According to r²SCAN+U, Bi<sub>2</sub>Mn<sub>3</sub>O<sub>9</sub> (P2/m) has a density of 5.44 g cm⁻³.
According to r²SCAN, U<sub>4</sub>Ru<sub>7</sub>As<sub>6</sub> (Im-3m) has a largest atomic magnetic moment of 1.93 Bohr magnetons, a net magnetization of 0.00 T, an absolute spin polarisation at the Fermi level of 0.0 % and an energy gain of the FM state over the most stable alternative spin configuration of -6 meV per magnetic atom.
According to r²SCAN, Os6Ir (Pnma) has a total magnetic moment per atom of 0.00 μ_B/atom.
According to r²SCANh, LaCoO<sub>2</sub> (R-3m) has a calculated minimum direct band gap of 2.23 eV and a density of 5.26 g cm⁻³.